Computed values

Task: estimate the HSE06 result for a (010) slab of Sc₂Se₃ (scandium selenide) [C2/c] (terminated by ScSe₂ over Sc₂Se₂, from the bulk band edges).
Answer: ionization energy 5.71 eV